DFT results

* monoclinic hafnium oxide, W replacing Hf (W_Hf), charge 0, spin 1, about C1 symmetry, nucleus: W with 7 O at 2.02 to 2.19 Å, part of the defect and with the most spin: DD-PBE0 on HSE06 geometries net spin on the atom (in its Voronoi cell) 1.507 electrons